Calculated properties

Crystal & Space group & Case & Functional & Result \\
\hline
B7N3P3As & Imm2 & +2.4% uniaxial deformation along [001], cell otherwise fixed & r2SCAN & calculated Eg 0.61 eV \\
1T-Lu2CCl2 & P-3m1 & - & mBEEF & harmonic mean of the directional hole effective masses 1.064 m_e \\